{"compound": "MnAu2Ga", "space_group": "Fm-3m", "method": "r2SCAN", "remark": "without LO-TO splitting", "maximum zone-center phonon frequency (no LO-TO splitting) [cm^-1]": 164}